At the HSE06 hybrid DFT level, CaHfN<sub>2</sub> (R-3m) (carriers: holes) shows a hole mass in HSE06 without spin-orbit coupling, in the lightest direction of 0.40 mₑ, a hole mass in HSE06 without spin-orbit coupling, in the heaviest direction of 0.94 mₑ, an assured density-of-states mass of the holes in HSE06 without spin-orbit coupling of 0.84 mₑ, a complexity factor of the holes in HSE06 without spin-orbit coupling of 2.2, an assured complexity factor of the holes in HSE06 without spin-orbit coupling of 2.2 and a least vertical distance from the holes' band to the next, near its edge, in HSE06 without spin-orbit coupling of 0.00 eV.